DFT results

optB88-vdW//rev-vdW-DF2 run on adlayer of hfac on Al/Cu-terminated η2-CuAl(001) (axes b < c < a), 1.48 nm² cell, hfac: hexafluoroacetylacetonate (remark: not checked against measurements; at best metastable in rev-vdW-DF2; a forced packing, past saturation) finished: average formation energy ΔE_form per adsorbed species at 3.4 adsorbates/nm², with gaseous H2O, CH4, HF and H2 as references = 7.31 eV
RPBE//rev-vdW-DF2 run on an adlayer of OH on Al-terminated D023-ZrAl3(110), 1.47 nm² cell (remark: not checked against measurements; the surface itself rearranges; at best metastable in rev-vdW-DF2; may be far too high, as forms that rebuild the surface were set aside) finished: average formation energy per adsorbed species at 19.0 per square nanometre, relative to H2O and H2 in the gas phase = -0.75 eV